DFT results

crystal; symmetry; case; theory; remark; γ_surf [J m⁻²]
Rb2SbBr5; #107; (213) surface; r2SCAN+rVV10; -; 0.16
Ca2YBiO6; #146; (01-12) surface; DFT (r2SCAN); may be polar; 1.25
CaAl2Ge2; #164; (20-21) surface; DFT (r2SCAN); -; 0.84
CaLaAl3O7; #4; (100) surface; DFT (r2SCAN); -; 1.36